MgO2Sn (space group P-6m2), on the lattice of MgZnO2; r²SCAN; density of states N(E) averaged over approximately E_F ± 0.2 eV 0.171 states/eV per atom; mean Fermi velocity ⟨v_F⟩ 3.844 10⁵ m/s
Hf2Ni2Sn (space group P4/mbm), +2.25% uniaxial strain along [100], other dimensions held; MS2; density of states N(E) averaged over approximately E_F ± 0.2 eV 0.433 states/eV per atom
AgInAu2Sn (space group P3m1), at 6 GPa; DFT-LDA; density of states N(E) averaged over approximately E_F ± 0.2 eV 0.323 states/eV per atom
ReSTe (space group P-6m2), at 8 GPa; DFT-LDA; density of states N(E) averaged over approximately E_F ± 0.2 eV 0.772 states/eV per atom
Co2Fe3Ni (space group P4/mmm), +1.8% shear strain between [100] and [001]; GGA-PBEsol; density of states N(E) averaged over approximately E_F ± 0.2 eV 1.055 states/eV per atom; electron spin polarization in an energy window around E_F -74.20 %; largest on-site spin moment 2.705 Bohr magnetons; E(ε) − E(0) 1.433 meV atom⁻¹; stress in shear 2.325 GPa
AuTe2Tl (space group I-4m2), on the lattice of AgTlTe2; PBE+SOC (remark: doubtful); density of states N(E) averaged over approximately E_F ± 0.2 eV 0.457 states/eV per atom
HfSe2Te2Ti (space group P3m1); rev-vdW-DF2 (remark: doubtful); density of states N(E) averaged over approximately E_F ± 0.2 eV 0.279 states/eV per atom
Pd2GeSi (space group Pmc21); RPBE; density of states N(E) averaged over approximately E_F ± 0.2 eV 0.276 states/eV per atom